Simulation summary

Task: estimate the MACE-MPA-0 (machine-learned potential) result for a neutral native O interstitial in rutile-type RuO2 (24-atom cell, Ru-rich).
Answer: formation energy 4.09 eV